First-principles data

According to r2SCAN+rVV10 with HSE06 band edges, Fm-3m TaC(100) on Pnma SnS(100) (remark: this method failed a lab check: a barrier's change between two metals on one substrate) has a p-type SBH of 1.17 eV.

At the r2SCAN with hybrid band edges level, the 4H-SiC–Si0.7Ta0.3O1.84N0.2 interface (remark: a learned potential made the glass) shows a valence band offset (VBO, barrier for holes from 4H-SiC into Si0.7Ta0.3O1.84N0.2) of 1.717 eV.

At the r2SCAN with HSE06 band edges level, a largely disordered Zn3Os gate electrode on HfO2, with 4.5 O/nm² at the interface (remark: a learned potential made the glass; doubtful) shows a p-type SBH of 3.323 eV.

At the r2SCAN with hybrid band edges level, the 4H-SiC–Al0.6Hf0.4O1.46N0.16 interface (remark: a learned potential made the glass) shows a valence band offset (VBO, barrier for holes from 4H-SiC into Al0.6Hf0.4O1.46N0.16) of 2.054 eV.

At the r2SCAN+rVV10 with HSE06 band edges level, ZrSi2(010) (Cmcm)/Bi4Si3O12(100) (I-43d) (remark: this method failed a lab check: a barrier's change between two metals on one substrate) shows a p-type SBH of 2.62 eV.

At the r2SCAN with HSE06 band edges level, a crystalline Ag3Ta gate electrode on Al2O3, with 4.5 O/nm² at the interface (remark: a learned potential made the glass; doubtful) shows a p-type SBH of 3.565 eV.

According to r2SCAN with HSE06 band edges, a largely disordered La3Os gate electrode on HfSiO4 (remark: a learned potential made the glass; doubtful) has a p-type SBH of 5.156 eV.

According to r2SCAN with HSE06 band edges, crystalline Ti3HfN4 on amorphous ZrO2 with 2 O/nm² between them (remark: a learned potential made the glass; doubtful) has a p-type SBH of 3.992 eV.

At the r2SCAN with HSE06 band edges level, a crystalline W3Ca gate electrode on Al2O3, with 4.5 O/nm² at the interface (remark: a learned potential made the glass; doubtful) shows a p-type SBH of 5.008 eV.

At the r2SCAN with HSE06 band edges level, crystalline MoScN2 on amorphous ZrO2 with 4.5 O/nm² between them (remark: a learned potential made the glass; doubtful) shows a p-type SBH of 2.966 eV.

According to r2SCAN with HSE06 band edges, a crystalline Ir3Ta gate electrode on Al2O3 (remark: a learned potential made the glass; doubtful) has a p-type SBH of 3.804 eV.

At the r2SCAN with HSE06 band edges level, a crystalline W3Ti gate electrode on HfO2, with 4.5 O/nm² at the interface (remark: a learned potential made the glass; doubtful) shows a p-type SBH of 3.931 eV.

According to r2SCAN with HSE06 band edges, a crystalline HfNbN2 gate electrode on HfSiO4, with 2 O/nm² at the interface (remark: a learned potential made the glass; doubtful) has a p-type SBH of 4.404 eV.

According to r2SCAN with HSE06 band edges, largely disordered Ca3Hf on amorphous ZrO2 with 2 O/nm² between them (remark: a learned potential made the glass; doubtful) has a p-type SBH of 4.432 eV.

According to r2SCAN with HSE06 band edges, Zn3V on amorphous SiO2 (remark: a learned potential made the glass; doubtful) has a p-type SBH of 5.206 eV.

According to r2SCAN with HSE06 band edges, a Ni3In gate electrode on SiO2 (remark: a learned potential made the glass; doubtful) has a p-type SBH of 5.177 eV.